| compound | case | method | remark | quadrupole coupling eQVzz/h of ²⁷Al [MHz] | net spin on the atom (in its Voronoi cell) [electrons] |
|---|---|---|---|---|---|
| AlN | (Sc(Al) + V(N)) complex, charge -1, spin 1, about Cs symmetry, nucleus: Al with 4 N at 1.86 to 1.90 Å, 5.3 Å from the atom with the most spin, mean of 2 alike | PBEsol on HSE06 geometries | - | 2.17 | 0.011 |
| theta-Al₂O₃ | (Hf(Al) + Mg(Al)) complex, charge +1, spin 1/2, on the Al site with 6 O at a mean 1.93 Å and the Al site with 6 O at a mean 1.93 Å, about C1 symmetry, nucleus: Al with 6 O at 1.87 to 1.96 Å, 1.96 Å from the atom with the most spin | PBEsol on HSE06 geometries | HSE06, which gave the structure, may spread the hole too far | 2.47 | -0.004 |